Formula	System	Functional	Remark	Core-level O 1s binding energy (from the vacuum level of the adsorbate-free surface, calibrated to one measured line) [eV]
(0001) face of SiC (4H polytype) bearing one OH per uppermost Si atom	surface O atom (bonded to H and Si, and to Zr of the adsorbate; donating an H bond to O; level with the adsorbate-free surface's top heavy atom; one of 2 alike) beside reacted Zr(NMe2)4 (turned into C8H26N4Zr (with H2 from the slab, on O)), 1.02 nm⁻² coverage	r²SCAN ΔSCF on r²SCAN+rVV10 geometries	its lab check passed, but had no case like this; an idealized termination; other products may be lower	537.04